According to PBEsol on HSE06 geometries, the Fe<sub>Si</sub> defect in 4H-silicon carbide (space group P6<sub>3</sub>mc) (4H polytype, charge 0, spin 2, on the hexagonal site of Si, about Cs symmetry, nucleus: C with 3 Si at 1.87 to 1.90 Å and 1 Fe at 1.98 Å, 1.98 Å from the atom with the most spin, mean of 2 alike) has an isotropic ¹³C hyperfine coupling constant of -3.08 MHz, an axial component b of the carbon-13 hyperfine tensor (A∥ = a + 2b) of -1.70 MHz and a N↑ − N↓ in the atom's Voronoi cell of 0.031 electrons.